Computed values

[scalar-relativistic r2SCAN] vanadium–lutetium neutral-atom pair in isolation, lowest state found, referenced to the free atoms (remark: not checked against measurements): E_int at R = 0.3 Å = 9124.9 eV, E_int at R = 0.35 Å = 6066.8 eV, E_int at R = 0.4 Å = 4123.0 eV, E_int at R = 0.45 Å = 2856.2 eV, E_int at R = 0.5 Å = 2030.0 eV, E_int at R = 0.6 Å = 1095.4 eV
[LAK on r2SCAN geometries] amorphous Ga2O3, H atom (neighbours Ga at 1.52 Å (which has 3 O); nearest O at 2.41 and 2.46 Å) at interstitial H (charge -1; as H on metal; nearest metals Ga at 1.5 Å, Ga at 2.3 Å, Ga at 3.0 Å, Ga at 3.4 Å and Ga at 3.5 Å) (remark: such values missed their lab check, which had only other elements; a learned potential made the glass; usually not the lowest form at this charge; includes a lasting rearrangement of the glass): ²H NMR quadrupolar coupling parameter C_Q = 0.099 MHz, quadrupole asymmetry parameter η = 0.05
[r2SCAN] noncentrosymmetric orthorhombic Pca2₁ polymorph of ZrO2, (111) film, +2% biaxial strain, single domain, axis 1 = long axis, axis 3 ∥ P (fluorite reference) (remark: not checked against measurements): piezoelectric stress coefficient e33 = -1.57 C/m², piezoelectric stress coefficient e31 = -3.05 C/m², piezoelectric stress coefficient e32 = -2.22 C/m², piezoelectric stress coefficient e15 = -0.49 C/m², piezoelectric stress coefficient e24 = 0.75 C/m²
[PBEsol] Sn4Cu4Y3 in No. 71, crystal structure from r²SCAN, cell edges a, b, c in order of increasing length: average Fermi velocity = 6.28 ×10⁵ m/s
[r2SCAN ΔSCF] amorphous In-Ga-O with In:Ga = 3:1, Ga atom (neighbours O at 1.81, 1.82, 1.83 and 1.93 Å; nearest metal Ga at 3.05 Å; 2.53 Å from the defect) at interstitial H (charge +1; as a hydroxyl; nearest metals Ga at 2.5 Å, In at 2.7 Å, Ga at 2.9 Å, Ga at 3.2 Å and In at 3.2 Å) (remark: not checked against measurements; a learned potential made the glass; without the cell's charged background, about 0.2 eV higher per unit of positive charge): Ga 2p chemical shift in binding energy, referenced to the average of all Ga sites in the defect-free film = 0.22 eV
[PBEsol] rocksalt MgO with 1 Mg replaced by Be in a supercell of 16 formula units, (111) film at +1% biaxial strain, space group Cm, pseudocubic axes a ≤ b ≤ c, single domain at 0 K and fixed strain (remark: not checked against measurements; r2SCAN+rVV10 misses the rise in permittivity seen in real (Be,Mg)O films): out-of-plane differential permittivity averaged over fields from −1 to +1 MV/cm = 10.6, P(1 MV/cm) − P(0) along the film normal = 0.85 μC cm⁻², stored energy density U (E = 1 MV/cm, out of plane) = 0.43 J/cm³
[ωB97M-V//ωB97X-D3(BJ)] the gas-phase dissociation [(LiI)2]⁻ (rearranged) → LiI⁻ + LiI (remark: not checked against measurements): 0 K dissociation energy = 1.54 eV
[optB88-vdW//rev-vdW-DF2] reaction 7 CoSi(s) + Co(Me-amd)2(g) → 4 Co2Si(s) + Si3N4(s) + 7/2 C(s) + 9/2 CH4(g), Me-amd: N,N'-dimethylacetamidinate (remark: this method missed its lab check, putting depositions too far uphill): reaction energy (electronic) = -10.14 eV, Gibbs free energy of reaction at 200 °C and 1 bar partial pressure of each gas = -11.86 eV, Gibbs free energy of reaction at 300 °C and 1 bar partial pressure of each gas = -12.14 eV, Gibbs free energy of reaction at 400 °C and 1 bar partial pressure of each gas = -12.42 eV
[DD-r2SCAN] diamond cubic Si in Fd-3m, interstitial Au, net spin 1 μB at charge 0 and 0 μB at charge -1, in a metastable form at charge 0 (remark: one charge is never the lowest (negative U); the carrier changes its orbital on the way; one vibration describes it poorly; from an extrapolated curve; such barriers missed their lab check, and real ones can be far lower): classical electron trapping barrier from configuration-coordinate potential energy curves, defect charge 0 before capture = 0.30 eV, Marcus activation energy for electron capture by the defect in charge state 0 = 0.01 eV
[rev-vdW-DF2] Hf(HBr)(NH)Br3 adsorbed on the Hf/N-terminated HfN(100) surface (remark: the program warned about an electronic state): sum of net atomic Bader charges over the adsorbate = -1.13 e, work-function difference between the surface with and without the adsorbate, one adsorbate per 1.03 nm² = 0.29 eV, highest adsorbate normal-mode frequency (harmonic approximation) = 3423 cm-1
[HSE06 on r2SCAN+rVV10 geometries] antipolar o-HfO2 (Pbca) with 3.12% Ca cation substitution compensated by 1.56% vacancies on the O sublattice, ε_xx = ε_yy = 0% referred to the polar phase's (111) plane, this phase's own lowest-energy orientation, one SQS realization, Hf31CaO63 (remark: not checked against measurements): calculated band gap E_g (counting any defect levels) = 5.45 eV
[r2SCAN+rVV10] SiMe3F adsorbed on bare NiAl(110), coverage 1.08 × 10¹⁴ cm⁻², molecular state (remark: this method missed its lab check): E_ad (negative values indicate attraction to the surface) = -0.48 eV
[r2SCAN+rVV10//rev-vdW-DF2] CHCHCHCO adsorbed on the Rh(111) surface (remark: the same calculation in rev-vdW-DF2 missed its lab check; the slab's lower magnetic state isn't used): formation energy (gas-phase references: CH4, H2O, H2) = 4.29 eV
[HSE06] 2H-tungsten(IV) sulfide in No. 194, point defect Co_i (remark: a lower state may be missing; this method missed its lab check on levels): photoluminescence linewidth at 300 K for recombination of a valence-band hole with the defect in charge state 0 = 0.25 eV
[scalar-relativistic MP2] niobium–mercury neutral-atom pair in isolation, different orbitals for different spins, lowest state found (remark: unlike r2SCAN's): number of spin-up minus spin-down electrons with the atoms 0.9 Å apart = 1
[transition-state theory on rev-vdW-DF2//r2SCAN+rVV10] bare W(110), MoCl5 adsorbed on a full inhibitor layer of C6H6 (bound by C6H6 → C6H5* + ½ H2; 2.7 per nm²), less one molecule per cell,, 1.48 nm² cell (remark: not checked against measurements; its electronic state is in doubt; with estimated vibrations): Arrhenius parameter E_a of molecular desorption at 400 °C = 5.35 eV, log10 of the molecular desorption rate constant in s⁻¹ at 250 °C = -32.9, log10 of the molecular desorption rate constant in s⁻¹ at 400 °C = -21.4, log10 of the molecular desorption rate constant in s⁻¹ at 550 °C = -14.1
[rev-vdW-DF2] single Cu atom on freestanding pristine monolayer 1H-TaS2, at the first-order saddle point of the penetration path: sheet distortion energy (E_dist) = 3.79 eV
[RPBE ΔSCF on r2SCAN+rVV10 geometries] gaseous arsenic trichloride (AsCl3), As atom (bonded to 3 Cl), isolated molecule (remark: its lab check passed, but lacked some of these elements): As 3d5/2 chemical shift referenced to the arsenic atom bonded to 3 H in the free AsH3 molecule = 2.32 eV
[RPBE] diffusion of the Al self-interstitial along the metastable form of the coincidence interface of IrAl(110) with O-terminated α-quartz SiO2(0001), 10:6 surface unit cells, twist angle 0°, in-plane strain in SiO2 of 1.4% and -0.6% (remark: the same calculation in r2SCAN missed its lab check; an idealized interface; the clean interface may be only metastable): ΔE_m ([001]) = 1.91 eV, ΔE_m ([1-10]) = 1.94 eV, excess migration barrier over bulk for the easiest direction = 1.41 eV, migration barrier in the easiest direction minus the bulk's, plus the segregation energy = -8.08 eV
[r2SCAN+rVV10] hydrogenated amorphous silicon nitride (SiN:H) with 20% H (modelled as Si44N62H26), one H2O molecule, at one cell's lowest site, centred 2.04 Å from the nearest atom of the undisturbed glass, closest contact O to H 1.95 Å, at rest (remark: the glass is a bond-switching model; for the intact gas, which may also react with the glass): rigid-host harmonic frequency ω of guest mode 7 (in descending order of frequency) = 180 cm-1, rigid-host harmonic frequency ω of guest mode 8 (in descending order of frequency) = 150 cm-1, rigid-host harmonic frequency ω of guest mode 9 (in descending order of frequency) = 80 cm-1
[PBE0-D3(BJ)/SMD//B3LYP-D4] the aqueous cleavage of the Si-N bond of Si(OH)3-NHSiF3 (a cluster model of silicon nitride) by acid hydrolysis with H3O⁺, 3 further explicit waters, etchant at 1 mol/L, associative path (remark: this method missed its lab check; probably too high, as the hydronium must stay beside the bond): G_rel of the reactant complex (RC) at 25 °C, with the infinitely separated reactants set to zero = 25.7 kJ/mol, free energy of the Si–O bond-forming transition state TS1 relative to the isolated reactants at 25 °C = 82.1 kJ/mol, G_rel of the intermediate (adduct, 25 °C, separated reactants as reference) = 57.7 kJ/mol, ΔG(separated reactants → TS2) for Si–N bond cleavage with transfer of hydrogen at 25 °C = 53.7 kJ/mol, ΔG(separated reactants → product complex) at 25 °C = 11.9 kJ/mol
[HSE06 on r2SCAN geometries] amorphous InGaZnO4, Ga atom (bonded to 4 O; 2.62 Å from the defect) at interstitial H (charge -1; as a hydroxyl; nearest metals Zn at 2.4 Å, Ga at 2.6 Å, In at 2.6 Å, In at 2.9 Å and Zn at 3.2 Å) (remark: such values missed their lab check; a learned potential made the glass; it may ionize in a larger cell; metals trap two of the electrons, and in HSE06 such forms are almost never as stable as charge +1; includes a lasting rearrangement of the glass): quadrupole interaction constant C_Q of the ⁷¹Ga nucleus = -16.8 MHz
[PBE0-D3(BJ) on r2SCAN+rVV10 geometries] Zn2SiO4 in the amorphous state, reaction Si-O + H2O → Si-OH + H-O of one molecule with one Si-O bond, mean value for 3 representative bonds (remark: the same calculation in r2SCAN+rVV10 missed its lab check on reaction energies; a learned potential made the glass; the search is unsure in glasses with a metal; at some sites the attacked bond doesn't fully break; at some sites it includes a lasting rearrangement of the glass): overall reaction energy from the free gas molecule and guest-free glass to the product (negative if downhill) = 0.44 eV
[RPBE//r2SCAN+rVV10] OH-terminated SiO2(101) (α-cristobalite, single silanols, 4.9 OH nm⁻²), etch step (*O)3SiF + H2S(g) → (*O)2SiF(SH) + *OH (H2S breaking the Si-O back bond), 1.63 nm² surface cell (remark: not checked against measurements): E_ads of the reactant (negative if bound) = -0.18 eV, ΔE (separated reactants → product) = 1.67 eV, reaction energy E_rxn of product formation at the best site located, referenced to infinitely separated reactants = 0.87 eV
[r2SCAN+rVV10//rev-vdW-DF2] formation of SiH3SiH2* and HCl* from Si2H6* and Cl* on the Si-terminated (011) facet of MnP-type RhSi (b < a < c setting) (remark: the same calculation in rev-vdW-DF2 missed its lab check; a lower minimum lies just before the saddle; further bonds break past the saddle): barrier height from the separately adsorbed reactants = 1.16 eV
[CCSD(T)//ωB97X-D3(BJ)] homogeneous gas reaction in which NbBr5 and AlH3 swap ligands to yield NbHBr4 and AlH2Br (remark: not checked against measurements): ΔH of reaction at 298 K = -65.7 kJ/mol
[binary-encounter-Bethe (BEB) theory on Hartree-Fock orbitals with an ωB97M-V threshold] gaseous MnBr2, name: manganese dibromide (remark: not checked against measurements; its ionization threshold is unsure; Hartree-Fock's electronic state may differ from DFT's): peak total electron-impact ionisation cross-section = 11.1 Å², electron energy at the ionization cross section maximum = 63 eV
[PBEsol on r2SCAN+rVV10 geometries] free-standing HfO2 slab (parent phase: polar orthorhombic Pca21, orientation: (110), cation layers: 8), polar along c, each face carrying 1 HCl per 36 Å² surface cell (remark: not checked against measurements): specific surface energy (mean of both faces, relative to the crystal and free HCl at 0 K) = 0.56 J m-2, relative energy (references: bulk monoclinic P21/c and free HCl, 0 K) = 220.6 meV per cation, polymorph energy of the bulk from which the slab was cut, measured from the monoclinic (P21/c) bulk = 60.0 meV per cation, ΔE_ads per HCl vs. the bare slab (exothermic if negative) = -2.546 eV
[PBEsol] In4PdSr in No. 63, r²SCAN geometry, a < c < b setting: (ρ₀λ)_a, constant mean free path = 12.8 ×10⁻¹⁶ Ω m², b-axis ρ₀λ figure of merit in the constant-mean-free-path approximation = 21.4 ×10⁻¹⁶ Ω m², product of bulk resistivity and electron mean free path for current along c, with constant mean free path = 18.0 ×10⁻¹⁶ Ω m², ρ×λ figure of merit (constant mean free path, from the isotropic average of the conductivity tensor) = 16.6 ×10⁻¹⁶ Ω m²
[r2SCAN with HSE06 band edges] anatase titanium(IV) oxide in No. 141, point defect Ag_Ti (remark: a further charge may be stable): highest stable charge state = 3 e, lowest stable defect charge state = -3 e
[a collision-limit estimate on CCSD(T)//PBE0-D3(BJ)] gas-phase reaction SbCl2(OMe) → SbCl2 + OMe (remark: not checked against measurements): log₁₀ of the upper-bound high-pressure-limit rate coefficient in s⁻¹ at 200 °C = -15.4, log₁₀ of the upper-bound high-pressure-limit rate coefficient in s⁻¹ at 300 °C = -9.5, log₁₀ of the upper-bound high-pressure-limit rate coefficient in s⁻¹ at 400 °C = -5.3
[PBEsol] Al substituting for Si at the Σ9 (221)[1-10] symmetric tilt grain boundary in fluorite CoSi2, 1.27 nm² per solute atom (remark: not checked against measurements): Rice-Wang change in work of separation per solute atom, solute at its most stable site on either fracture surface (negative if embrittling) = 0.27 eV